Calculated properties

Calculations on the gas-phase protolysis NbH3Cp2 + N2H4 → NbH3(NH2NH)Cp + CpH with ωB97X-D3(BJ) yield a Nb-C distance (reacting bond in the first reactant) of 2.37 Å, a Nb-C Mayer bond order (reacting bond in the first reactant) of 2.02, a Hirshfeld charge on the Nb in the first reactant of 0.41 e, a H-N distance (reacting bond in the second reactant) of 1.02 Å and a H-N Mayer bond order (reacting bond in the second reactant) of 0.99.